First-principles data

transition-state theory on rev-vdW-DF2//r2SCAN+rVV10 gives the reaction O-Si(SiCl3)Cl2* + glycol → O-Si(SiCl3)Cl(OCH2CH2OH)* + HCl (co-reactant's ligand exchange; following O-H* + Si2Cl6 → O-Si(SiCl3)Cl2* + HCl; the grafted Si is bonded to one O of the surface; SiCl3 = trichlorosilyl) on α-cristobalite SiO₂(101) with a single-silanol density of 4.9 nm⁻² (calculated in a cell of 1.63 square nanometers) (remark: r2SCAN+rVV10 missed its lab check on barriers; a higher saddle may lie on the way) a log10 of the rate constant (s⁻¹) for reaction from the adsorbed state at 300 °C of 8.0 and a log10 of the rate constant (s⁻¹) for reaction from the adsorbed state at 400 °C of 8.6.